Calculated properties

Within DFT-PBEsol, the (010) Ti2Ni2GeSi surface [Pmc21] (7.0 Å thick film) is found to have a surface energy of 2.52 J/m².
Within DFT-r2SCAN, the (001) IrPTe surface [P213] (9.0 Å thick film) is found to have a surface energy of 1.18 J/m².
the (100) NbPt4Pd2 surface [C2/m] (8.7 Å thick film) was studied in optPBE-vdW (remark: doubtful: it includes the strain energy of another functional's geometry), where its surface energy equals 1.96 J/m².
Within MS-PBEl, the (110) MgLaCuZn surface [F-43m] (12.2 Å thick film) (remark: doubtful: it includes the strain energy of another functional's geometry) is found to have a surface energy of 0.93 J/m².
The (100) surface of Rh3In [Pmmn] (4.5 Å film) was studied in DFT-HSE06 (remark: doubtful: it includes the strain energy of another functional's geometry), where its surface energy equals 1.39 J/m².
the (100) La3AlO surface [Cmcm] (7.6 Å thick film) was studied in DFT-r2SCAN, where its surface energy equals 0.87 J/m².
Within DFT-r2SCAN, the (100) surface of Cd2STe [Pmn21] (13.1 Å film) is found to have a surface energy of 0.30 J/m².
Within DFT-PBEsol, the (11-20) Mo3MnGa2C2 surface [P3m1] (6.0 Å thick film) is found to have a surface energy of 2.57 J/m².
Within EAM (force field), the (110) Ta3Ag2 surface [I4/mmm] (9.5 Å thick film) is found to have a surface energy of 1.52 J/m².
Within HSE03, the (100) NiAl2 surface [I4/mmm] (8.0 Å thick film) (remark: doubtful: it includes the strain energy of another functional's geometry) is found to have a surface energy of 1.63 J/m².
The (110) surface of VNi2Zn [P4/mmm] (3.6 Å film) was studied in DFT-r2SCAN, where its surface energy equals 2.34 J/m².
Within HSEsol, the (11-20) surface of ScCu4P2 [R-3m] (7.8 Å film) (remark: doubtful: it includes the strain energy of another functional's geometry) is found to have a surface energy of 1.31 J/m².
Within DFT-PBEsol, the (10-10) surface of SrLa2 [P-3m1] (9.8 Å film) is found to have a surface energy of 0.70 J/m².
Within DFT (LDA), the (100) surface of Cd2ZnSeTe2 [Cmc21] (19.8 Å film) (remark: doubtful: it includes the strain energy of another functional's geometry) is found to have a surface energy of 0.36 J/m².
The (010) surface of Ca3Zn2Ge4 [C2/m] (8.4 Å film) was studied in HSEsol (remark: doubtful: it includes the strain energy of another functional's geometry), where its surface energy equals 0.92 J/m².
the (010) Sb4SeTe5 surface [Imm2] (12.3 Å thick film) was studied in DFT-r2SCAN (remark: doubtful: it includes the strain energy of another functional's geometry), where its surface energy equals -0.17 J/m².
Within r²SCAN+rVV10, the (101) BiTeS2O surface [P4/nmm] (11.3 Å thick film) is found to have a surface energy of 0.53 J/m².
The (110) surface of PtCu [Pmc21] (11.4 Å film) was studied in DFT-HSE06 (remark: doubtful: it includes the strain energy of another functional's geometry), where its surface energy equals 1.85 J/m².
Within DFT-PBEsol, the (11-20) Li2TiN2 surface [P-3m1] (7.6 Å thick film) is found to have a surface energy of 1.85 J/m².
Within r²SCAN+SOC, the (100) surface of Pt4Ag5 [I4/mmm] (8.5 Å film) (remark: doubtful: it includes the strain energy of another functional's geometry) is found to have a surface energy of 1.42 J/m².
the (100) CsO3 surface [P21/c] (11.6 Å thick film) was studied in DFT (LDA) (remark: doubtful: it includes the strain energy of another functional's geometry), where its surface energy equals 0.11 J/m².
The (100) surface of ScHfTaO6 [P42nm] (9.6 Å film) was studied in MS0 (remark: doubtful: it includes the strain energy of another functional's geometry), where its surface energy equals 1.25 J/m².
Within DFT-r2SCAN, the (001) CsZnBr3 surface [C2/m] (17.4 Å thick film) is found to have a surface energy of 0.07 J/m².
Within SevenNet-0 (machine-learned potential), the (110) Fe3Pt2Ni5 surface [P4/mmm] (7.3 Å thick film) is found to have a surface energy of 1.76 J/m².